Computed values

KSrCl3 in #148 / r2SCAN+rVV10 / mass density 2.35 g/cm3 / decomposition energy (negative if stable) 56 meV atom⁻¹ / E_coh 3.99 eV atom⁻¹
ScNi3Ge2 in P63/mmc / r2SCAN meta-GGA / ΔHf -0.52 eV atom⁻¹
Nd6RuO12 in R-3 / r2SCAN meta-GGA (remark: 4f moments left out) / magnetization M 0.11 μ_B/atom
BaW2O6(SeO3) in P21 / HSE06 hybrid DFT / theoretical E_gap 5.14 eV
V8Al3 in #12 / r2SCAN meta-GGA / magnetization M 0.00 μ_B/atom
Ti3GeO8 (011) in #21 / r2SCAN meta-GGA / specific surface energy 0.99 J/m2
Mn5Fe in #65 / r2SCAN meta-GGA / magnetization M 0.00 μ_B/atom
BeSnP2 in I-42d / AFQMC on cohesion (with the RPA's size correction) / auxiliary-field QMC cohesive energy E_coh 3.82 eV atom⁻¹ / relative correlation contribution to the cohesive energy 44.6 %
PdGa2 in #225 / r2SCAN meta-GGA / ΔHf -0.44 eV atom⁻¹
FeCo8 in I4/mmm, (631) surface / r2SCAN meta-GGA / E_vac − EF 4.40 eV
kalicinite (potassium bicarbonate) / r2SCAN+rVV10 / compression modulus 30 GPa
aluminum nitride (AlN) / diffusion Monte Carlo on cohesion (with LDA's fixed nodes) / DMC atomization energy per atom 5.81 eV atom⁻¹; vs experiment: cohesive energy = 5.835 eV per atom (wurtzite)